Computed values

RPBE//rev-vdW-DF2 gives N2H4 adsorbed on Ru(0001) precovered with 1.3 hfac per nm² (1.59 nm² cell, hfac: hexafluoroacetylacetonate) (remark: the same calculation in rev-vdW-DF2 missed its lab check on clean surfaces; the clean surface's cell may differ in width) a weakening of adsorption relative to the clean surface (positive if weaker) of -0.58 eV.
optB88-vdW//rev-vdW-DF2 predicts that N2O adsorbed on the Ir(111) surface with 1.9 preadsorbed Cp ligands per nm² (simulation cell of 1.61 nm² in the surface plane) (remark: the same calculation in rev-vdW-DF2 missed its lab check on clean surfaces; the layer rearranges into a lower form than its reference; the clean surface's cell may differ in width) has a weakening of adsorption relative to the clean surface (positive if weaker) of -0.31 eV.
rev-vdW-DF2 predicts that NH3* on Mo(110) at an acac precoverage of 2.3 nm⁻² (1.75 nm² cell, acac: acetylacetonate) (remark: this method missed its lab check on clean surfaces; the layer has a lower arrangement that the search missed; the clean surface's cell may differ in width) has a weakening of adsorption relative to the clean surface (positive if weaker) of 0.06 eV.